tantalum metal (Ta) [No. 229], shear plane (112), shear direction [-1-11], isotropic tension held at 2 GPa, remaining stresses relaxed, with the hydrostatically expanded crystal as the stress and strain reference / GGA-PBEsol / true shear stress at a shear strain of 1.4% 0.85 GPa / true shear stress at a shear strain of 3.5% 2.08 GPa / true shear stress at a shear strain of 7% 3.98 GPa / true shear stress at a shear strain of 10.5% 5.35 GPa / true shear stress at a shear strain of 14% 6.09 GPa
hafnium dioxide (HfO2) [No. 14], baddeleyite form, lattice parameters a < b < c, monoclinic angle β = 100°, under (011)[100] shear stress only / r²SCAN (remark: past the peak, where the crystal may have given way) / true shear stress at a shear strain of 12.2% 7.94 GPa
TaN [P-6m2], WC-type structure, under a constant hydrostatic tension of 2 GPa, in shear on (0001) along [1-100], other stresses relaxed, stress and strain counted from the hydrostatic state / RPBE / true shear stress at a shear strain of 1.4% 3.05 GPa / true shear stress at a shear strain of 3.5% 7.56 GPa / true shear stress at a shear strain of 7% 14.7 GPa / true shear stress at a shear strain of 10.5% 20.6 GPa / true shear stress at a shear strain of 12.2% 22.7 GPa / true shear stress at a shear strain of 14% 23.9 GPa
elemental silver (Ag) [No. 225], sheared along [1-10] on (110), cell otherwise free to relax / GGA-PBEsol / true shear stress at a shear strain of 1.4% 0.25 GPa / true shear stress at a shear strain of 3.5% 0.61 GPa / true shear stress at a shear strain of 7% 1.13 GPa / true shear stress at a shear strain of 10.5% 1.50 GPa / true shear stress at a shear strain of 12.2% 1.61 GPa / true shear stress at a shear strain of 14% 1.66 GPa
AlN [P63mc], wurtzite structure, in shear on (11-22) along [11-2-3], other stresses relaxed / r²SCAN / true shear stress at a shear strain of 1.4% 1.97 GPa / true shear stress at a shear strain of 3.5% 4.82 GPa / true shear stress at a shear strain of 7% 9.12 GPa / true shear stress at a shear strain of 10.5% 12.4 GPa / true shear stress at a shear strain of 12.2% 13.4 GPa / true shear stress at a shear strain of 14% 13.8 GPa
gallium(III) arsenide (GaAs) [No. 216], ordered alloy formed by replacing 1 out of every 8 Ga atoms with B, neutral Ga7BAs8 supercell, space group F-43m, (111)[11-2] shear, all other stress components relaxed / RPBE / true shear stress at a shear strain of 1.4% 0.50 GPa / true shear stress at a shear strain of 3.5% 1.20 GPa / true shear stress at a shear strain of 7% 2.26 GPa / true shear stress at a shear strain of 10.5% 3.16 GPa / true shear stress at a shear strain of 14% 3.91 GPa / true shear stress at a shear strain of 17.5% 4.50 GPa
elemental silicon (Si) [No. 227], ordered alloy formed by replacing 1 out of every 16 Si atoms with Sb, neutral Si15Sb supercell, space group F-43m, (111)[11-2] shear, all other stress components relaxed / RPBE / true shear stress at a shear strain of 1.4% 0.48 GPa / true shear stress at a shear strain of 3.5% 1.12 GPa / true shear stress at a shear strain of 7% 1.94 GPa / true shear stress at a shear strain of 10.5% 2.72 GPa / true shear stress at a shear strain of 14% 3.70 GPa / true shear stress at a shear strain of 17.5% 4.69 GPa
germanium (Ge) [No. 227], sheared along [1-10] on (111), cell otherwise free to relax / GGA-PBEsol / true shear stress at a shear strain of 21% 5.49 GPa / true shear stress at a shear strain of 22.5% 5.52 GPa / true shear stress at a shear strain of 24.5% 5.46 GPa / true shear stress at a shear strain of 28% 5.26 GPa
wolfram (W) [No. 229], sheared along [-1-11] on (123), cell otherwise free to relax / GGA-PBEsol / true shear stress at a shear strain of 19.2% 18.0 GPa / true shear stress at a shear strain of 21% 17.3 GPa
niobium metal (Nb) [No. 229], sheared along [-1-11] on (112), cell otherwise free to relax / r²SCAN (remark: the structure may change to another form before the highest stress) / true shear stress at a shear strain of 2.4% 0.18 GPa / true shear stress at a shear strain of 3% 0.18 GPa / true shear stress at a shear strain of 3.5% 0.31 GPa / true shear stress at a shear strain of 5.2% 0.89 GPa / true shear stress at a shear strain of 7% 1.62 GPa / true shear stress at a shear strain of 10.5% 3.26 GPa
indium(III) phosphide (InP) [No. 216], sheared along [-1-12] on (111), cell otherwise free to relax / GGA-PBEsol (remark: past the first instability in r2SCAN) / true shear stress at a shear strain of 31.5% 7.88 GPa / true shear stress at a shear strain of 35% 7.59 GPa
carborundum (SiC) [No. 186], 4H, (11-22)[11-2-3] shear, all other stress components relaxed / r²SCAN / true shear stress at a shear strain of 1.4% 2.70 GPa / true shear stress at a shear strain of 3.5% 6.91 GPa / true shear stress at a shear strain of 7% 14.2 GPa / true shear stress at a shear strain of 10.5% 21.7 GPa / true shear stress at a shear strain of 14% 29.3 GPa / true shear stress at a shear strain of 17.5% 36.8 GPa